Crystal	Symmetry	Case	Functional	Remark	Result
CoSi2 (cobalt disilicide)	Fm-3m, cubic	CaF2 prototype, tensile axis ∥ [211], all other σ_ij = 0	RPBE	not checked against measurements; in r2SCAN an instability sets in before the peak	engineering strain corresponding to the ideal tensile strength 25 %
non-crystalline Al2O3 layer over a non-crystalline In3GaZn2O8 underlayer	-	Zn atom (bonded to 4 O at 1.92 to 2.26 Å; 2.6 Å from the defect's centre; 0.9 Å into the amorphous In3GaZn2O8 from the interface) at an O vacancy (charge +2; 0.4 Å into the amorphous Al2O3 from the interface) in a stack	HSE06 hybrid DFT	one small model of the interface; includes a wider rearrangement of the stack	ground-state Zn partial charge from intrinsic atomic orbitals 1.54 e
wurtzite GaN	P63mc	Mn on Ga's site next to Zn on Ga's site, charge +1, spin 1, about Cs symmetry, nucleus: Ga with 4 N at 1.90 to 2.04 Å, 3.22 Å from the atom with the most spin, mean of 2 alike	HSE06 hybrid DFT	the isotropic part lacks core polarization	gallium-69 hyperfine parameter along the principal axis of weakest coupling 23.1 MHz; ⁶⁹Ga A-tensor eigenvalue of intermediate magnitude 23.3 MHz; principal value of A(⁶⁹Ga) with the greatest magnitude 28.3 MHz
low-density amorphous InGaZnO4 (5.24 g/cm³)	-	In atom (neighbours O at 2.14, 2.15, 2.21, 2.21, 2.30 and 2.40 Å; nearest metal Ga at 3.14 Å; 4.56 Å from the defect) at an O vacancy holding one H (charge 0; as H on metal; the missing O was bonded to 2 Ga and 1 Zn; nearest metals Zn at 1.8 Å, Ga at 2.0 Å, Ga at 2.8 Å, Ga at 3.7 Å and Ga at 4.0 Å)	r2SCAN meta-GGA	a learned potential made the glass; this form is never the stable one in HSE06	integrated s spin density within the atom's PAW sphere 0.004 electrons; p-projected spin density integrated over the atomic PAW sphere 0.002 electrons; d component of the site-projected spin magnetisation (PAW sphere) 0.001 electrons
hydroxylated α-Al2O3(0001), with 15.3 bridging OH per nm²	-	Cl atom (in Cl2OV; bonded to V; accepting an H bond from O; Cl-V 2.24 Å) of the adsorbed product of the step O-H* + VOCl3 → O-VOCl2* + HCl, coverage 0.73 per nm²	r2SCAN ΔSCF on r2SCAN+rVV10 geometries	its lab check passed, but had no case like this; the product may have lower forms	Cl 2p3/2 binding energy (referenced to the vacuum level of the adsorbate-free surface, calibrated to one measured line) 202.60 eV
Si(100)-(2×1), with one H on each dimer atom	-	reaction Si-H* + Ge2H6 → Si-GeH3* + GeH4 (ligand exchange on a hydrogen-ended surface; GeH3 = germyl), 1.18 nm² cell	transition-state theory on r2SCAN+rVV10	not checked against measurements	lg(k/s⁻¹) for passage over the barrier from the adsorbed state at 300 °C -7.4; lg(k/s⁻¹) for passage over the barrier from the adsorbed state at 400 °C -4.4
reaction Rh(acac)(cod)* + O* → Rh(cod)* + CH3C(O)2CHC(CH3)O* on Rh(100)	-	acac: acetylacetonate, cod: 1,5-cyclooctadiene	RPBE//rev-vdW-DF2	only an estimate, as no saddle converged	ΔE‡ from the separately adsorbed reactants 0.36 eV
gas-phase dissociation P(OH)(OiPr)2 → P(OH)(OiPr) + OiPr	-	-	B2GP-PLYP-D3(BJ)//ωB97X-D3(BJ)	not checked against measurements	bond cleavage energy at 0 K 4.03 eV
a-InZnO (In:Zn = 1:2)	-	O atom (bonded to 2 In and 2 Zn; 2.89 Å from the defect) at an O vacancy holding one H (charge -1; as H on metal; the missing O was bonded to 2 In and 2 Zn; nearest metals Zn at 1.9 Å, In at 2.1 Å, In at 2.3 Å, Zn at 2.7 Å and Zn at 3.2 Å)	HSE06 on r2SCAN geometries	such values missed their lab check; a learned potential made the glass; it may ionize in a larger cell; metals trap two of the electrons, and in HSE06 such forms are almost never as stable as charge +1	NQCC C_Q for ¹⁷O -1.22 MHz
clean NiSi(010) slab (Miller indices referred to the Pnma cell with b shortest)	-	F atom (bonded to Si of the surface; one of 2 alike) of reacted SF4 (split into F2S (on Ni) and 2 × F (on Si)), at a coverage of 0.89/nm²	RPBE ΔSCF on r2SCAN+rVV10 geometries	not checked against measurements; the thin slab distorts; the surface is metastable, as it has a lower form; other products may be lower	ΔE_B(F 1s) + Φ(adsorbate-free surface), relative to the average over 4 F bonded to S in gaseous SF4 -4.22 eV
the transition state of the gas-phase abstraction Ru(CH3)Cp(CO)2 + NH2 → Ru(CH2)Cp(CO)2 + NH3	-	doublet path	ωB97X-D3(BJ)	-	imaginary frequency magnitude 1628 cm-1; sum of Hirshfeld atomic charges Σq over the fragment from reactant 1 0.09 e; net spin population on the first reactant fragment 0.47
β-Si3N4(0001) with surface densities of 6.0 nm⁻² OH and 6.0 nm⁻² NH, following replacement of 6.0 nm⁻² OH with Br	-	1.50 nm² surface cell	r2SCAN+rVV10	the starting surface has a lower form	shift of the vacuum level from the unmodified surface, relative to the potential deep in the slab -0.13 eV
a-GaZnO (Ga:Zn = 1:1)	-	O atom (bonded to 2 Ga and 2 Zn; 2.79 Å from the defect) at interstitial H (charge -1; as H on metal; nearest metals Zn at 1.6 Å, Zn at 1.7 Å, Ga at 2.8 Å, Ga at 3.3 Å and Zn at 3.4 Å)	r2SCAN meta-GGA	such values missed their lab check; a learned potential made the glass; usually not the lowest form at this charge; includes a lasting rearrangement of the glass	NQCC C_Q for ¹⁷O 1.90 MHz; quadrupolar asymmetry 0.89
the aqueous cleavage of the Si-H bond of Si(OH)-H on an edge of a ten-atom cage cut from silicon and capped with H, as on a (100) face (a cluster model of silicon) by OH⁻ with N(CH3)4⁺	-	3 further explicit waters, etchant at 1 mol/L, its parts already together, an alternative to the lowest path found, associative path	ωB97M-V/C-PCM//B3LYP-D4	this method missed its lab check	largest free energy barrier at 25 °C measured from the reactants or any preceding minimum 57.2 kJ mol⁻¹
interstitial O in amorphous Ga2O3	-	at a site where it rests at charge 0 as a peroxide ion, with O bonded to Ga at 2.14 Å, Ga at 2.16 Å, and O bonded to Ga at 1.84 Å	HSE06 (relaxed in HSE06)	a learned potential made the glass; not checked against measurements, and a related check on crystals missed; one site in one model; a lower form of another sort isn't counted	correlation energy U including structural relaxation -1.18 eV
reaction Cu(P(CH3)3)(Cp)* → Cu(Cp)* + P(CH3)3* on Al-terminated θ-CuAl2(001) precovered with 21.9 Cu per nm²	-	surface cell area 1.83 nm²	rev-vdW-DF2	this method missed its lab check on clean surfaces' barriers; an adsorbate's ring lies on the surface, and has nearly left its metal; it may split as it lands; the layer has a lower arrangement that the search missed; the layer is metastable	transition-state energy relative to the adsorbed reactant 0.18 eV
the reaction SiI2* → SiI* + I* on Si-terminated TaSi2(10-12) precovered with 15.7 Si per nm²	-	1.53 nm² cell	harmonic transition-state theory on r2SCAN+rVV10//rev-vdW-DF2	the same calculation in rev-vdW-DF2 missed its lab check on clean surfaces' barriers; the surface itself rearranges; the layer rearranges into a lower form than its reference; the barrier may be too high, as the path starts above the reactants' lowest state; counts from the reactant's rearranged layer; the top may be too high, as its layer is in a higher form than the reactant's; the layer is metastable	log10 k_f(200 °C) in s⁻¹ 8.9; log10 k_f(300 °C) in s⁻¹ 9.5; log10 k_f(400 °C) in s⁻¹ 10.0; log10 of the backward rate constant in site⁻¹ s⁻¹ at 300 °C and unit coverages 6.0
orthorhombic (oIII, Pca2_1) ZrO2 with 3.12% of its oxygen sites left vacant without charge compensation	-	clamping: polar-phase (111) plane at -2% biaxial strain, orientation: lowest in energy for this phase, cell: Zr32O62	HSE06 on r2SCAN+rVV10 geometries	not checked against measurements	energy relative to the polar o-phase (Pca2_1) film 0.0 meV per formula unit
a-In–Ga–Zn–O with cation ratio In:Ga:Zn = 1:2:1	-	O atom (of a hydroxyl; neighbours Zn at 1.95 Å (which has 4 O), Zn at 1.95 Å (4 O), In at 2.64 Å (4 O); H at 0.979 Å; 0.98 Å from the defect) at interstitial H (charge -1; as a hydroxyl; nearest metals Zn at 2.3 Å, Zn at 2.4 Å, Ga at 2.6 Å, Zn at 2.8 Å and Ga at 3.1 Å)	LAK on r2SCAN geometries	such values missed their lab check; a learned potential made the glass; metals trap two of the electrons, and in HSE06 such forms are almost never as stable as charge +1; the sign means little, as η is near 1	NQCC C_Q for ¹⁷O 5.81 MHz; quadrupolar asymmetry 0.92
amorphous SiO2 with 4.1 OH per nm²	-	surface Si atom (bonded to 3 O, and to N of the adsorbate; 1.7 Å below the adsorbate-free surface's top heavy atom) beside adsorbed atomic N, coverage 0.69 per nm²	r2SCAN ΔSCF on r2SCAN+rVV10 geometries	its lab check passed, but had no case like this; one small patch, and a learned potential made the glass; the surface is metastable, as it has a lower form; a bond of the surface opens	Si 2p3/2 binding energy (referenced to the vacuum level of the adsorbate-free surface, calibrated to one measured line) 108.58 eV; Si 2p3/2 binding energy shift relative to the substrate peak -0.28 eV; initial-state contribution to the substrate-referenced silicon 2p3/2 binding-energy shift -0.31 eV; final-state relaxation term in BE(Si 2p3/2) − BE(substrate Si 2p3/2) 0.03 eV
w-aluminum nitride	-	Ag at the Al position, charge -1, spin 1/2, about C3v symmetry, nucleus: Al with 4 N at 1.86 to 1.91 Å, 1.86 Å from the atom with the most spin, mean of 3 alike	HSE06 hybrid DFT	-	aluminum-27 nuclear quadrupole coupling eQV_zz/h 3.99 MHz; η_EFG 0.44; net spin within the atom's Voronoi cell 0.000 electrons; PAW-sphere s spin population of the atom -0.002 electrons; p-projected spin magnetization within the atom's PAW sphere -0.002 electrons; N_d↑ − N_d↓ in the atom's PAW sphere 0.002 electrons
amorphous Ga-Zn oxide (Ga:Zn = 1:5)	-	O atom (bonded to 4 Zn; 3.41 Å from the defect) at interstitial H (charge +1; as a hydroxyl; nearest metals Zn at 2.4 Å, Zn at 2.4 Å, Zn at 2.5 Å, Zn at 2.6 Å and Zn at 2.8 Å)	r2SCAN meta-GGA	not checked against measurements; a learned potential made the glass; includes a lasting rearrangement of the glass; without the cell's charged background, about 0.2 eV higher per unit of positive charge; with the core hole its sign may differ	O 1s XPS binding energy shift (initial-state approximation) referenced to the mean of all O sites in the defect-free film -0.35 eV; O 1s binding energy shift in the initial-state approximation, relative to the same atom without the defect -0.09 eV
F2 adsorbed on Si0.5Ge0.5(100) with OH on the Si and H on the Ge of each dimer, on alternate sides of the row	-	coverage 0.82 per nm², reacted: split into 2 × F (on Si), 1 F-F bond opened	ωB97M-V//r2SCAN+rVV10	not checked against measurements; one random arrangement of the alloy	reactive adsorption energy from the gas (negative if exothermic) -8.33 eV
MgZnSe2	P-4m2	As on Mg's site, an ordered alloy, in the growth that favours it most, with chemical potentials relative to the elements of 0 eV for As and -2.72 eV for Mg	r2SCAN+rVV10 with HSE06 band edges	not checked against measurements	defect formation energy ΔH_D,q (q = +2, E_F = E_V) -0.54 eV; defect formation energy ΔH_D,q (q = +1, E_F = E_V) -0.18 eV; defect formation energy ΔH_D,q (q = 0, E_F = E_V) 1.77 eV; defect formation energy ΔH_D,q (q = -1, E_F = E_V) 4.25 eV; defect formation energy E^f for a mid-gap Fermi level 1.29 eV
the reaction CH2NC* → CH2* + CN* on Si-terminated Mo5Si3(110)	-	-	harmonic transition-state theory on RPBE//rev-vdW-DF2	-	log10 k_f(200 °C) in s⁻¹ -2.2; log10 k_f(300 °C) in s⁻¹ 0.3; log10 k_f(400 °C) in s⁻¹ 2.1; log10 of the backward rate constant in site⁻¹ s⁻¹ at 300 °C and unit coverages -2.4
4H polytype of SiC (P6₃mc) with lead substituted for 6.25% of its carbon atoms (3.0×10²¹ dopants per cm³)	-	periodically repeated neutral dopants, h site coordinated by 4 Si, r2SCAN lattice constants of the pristine host, site symmetry 3m, no SOC	TASK on r2SCAN geometries	not checked against measurements; the structure may be peculiar to so small a cell; another form is close in energy, and other methods may prefer it; the doped cell is a semimetal	change in VBM energy due to doping, with the host atom cores as reference -0.351 eV; unfolded spectral weight of the valence band maximum 70 %; VBM weight on Pb 0.4 %
a-InGaO (In:Ga = 1:2)	-	Ga atom (neighbours O at 1.79, 1.82 and 1.91 Å; nearest metal Ga at 2.91 Å; 1.79 Å from the defect) with the most spin in its sphere at an O vacancy (charge +1; the missing O was bonded to 3 Ga; nearest metals Ga at 1.6 Å, Ga at 1.8 Å, Ga at 2.1 Å, In at 3.1 Å and Ga at 3.6 Å)	HSE06 on r2SCAN geometries	a learned potential made the glass; it may ionize in a larger cell; this form is never the stable one in HSE06	integrated s spin density within the atom's PAW sphere 0.043 electrons; p-projected spin density integrated over the atomic PAW sphere 0.056 electrons; d component of the site-projected spin magnetisation (PAW sphere) 0.020 electrons
Nb solute at the Ru(0001)∥bcc-Ta(110) CSL interface	-	most open Ru site substituted, 1 solute/0.76 nm², supercell of 6:5 surface cells, relative rotation 19.5°, strain in Ta 0.2% and -1.8%	r2SCAN meta-GGA	not checked against measurements; an idealized interface, with no sites tried inside the Ta	energy change on moving the solute from a substitutional site in bulk Ru to the segregation site 0.24 eV
gaseous Ti(SH)	-	name: (sulfanyl)titanium	G0W0@ωB97X-D3(BJ)//ωB97X-D3(BJ)	not checked against measurements	vertical ionization energy from occupied level 7 (counted from the HOMO, degenerate levels as one) 13.0 eV; vertical ionization energy from occupied level 8 (counted from the HOMO, degenerate levels as one) 20.9 eV
polar Pca2₁ phase of Hf0.5Zr0.5O2 with 6.25 cat.% Ba and compensating vacancies on 3.12% of O sites	-	(001) layer biaxially strained by 0%, one Hf15Zr15Ba2O62 quasirandom cell, no configurational averaging	r2SCAN+rVV10	-	CN_eff(Ba) 6.8; average length of bonds to Ba 2.607 Å; CN_eff(Hf) 6.6; average length of bonds to Hf 2.127 Å; CN_eff(Zr) 6.4; average length of bonds to Zr 2.138 Å
Si-O scission by HF(aq) + H3O⁺(aq) in Si(OH)3-OGa(OH)2(H2O) (Ga silicate cluster)	-	reactants plus 3 explicit H2O, preformed etchant complex conc. 1 M, associative mechanism	LC-ωPBE-D3(BJ)/SMD//B3LYP-D4	this method missed its lab check; includes the metal's uptake of water; the metal may hold too few waters; forms with a further bridge, which can be much lower, were left out	Gibbs free energy of the reactant complex relative to the separated reactants at 25 °C -42.5 kJ mol⁻¹; free energy of the Si–F bond-forming transition state TS1 relative to the isolated reactants at 25 °C 4.4 kJ mol⁻¹; Gibbs free energy of the first intermediate (adduct) relative to the separated reactants at 25 °C -6.6 kJ mol⁻¹; free energy at 25 °C of the second activated complex (2 hydrogen transfers) relative to the sum of the individual reactant free energies 8.0 kJ mol⁻¹; ΔG(separated reactants → adduct Int2) at 25 °C -7.3 kJ mol⁻¹; free energy of the H-transfer transition state TS3 relative to the isolated reactants at 25 °C 9.6 kJ mol⁻¹
gaseous Nb(NtBu)Br2	-	name: dibromo(tert-butylimido)niobium	G0W0@ωB97X-D3(BJ)//ωB97X-D3(BJ)	not checked against measurements	vertical ionization energy from occupied level 1 (counted from the HOMO, degenerate levels as one) 8.2 eV; vertical ionization energy from occupied level 2 (counted from the HOMO, degenerate levels as one) 9.7 eV; vertical ionization energy from occupied level 3 (counted from the HOMO, degenerate levels as one) 10.3 eV; vertical ionization energy from occupied level 4 (counted from the HOMO, degenerate levels as one) 10.4 eV; vertical ionization energy from occupied level 5 (counted from the HOMO, degenerate levels as one) 10.9 eV; vertical ionization energy from occupied level 6 (counted from the HOMO, degenerate levels as one) 10.9 eV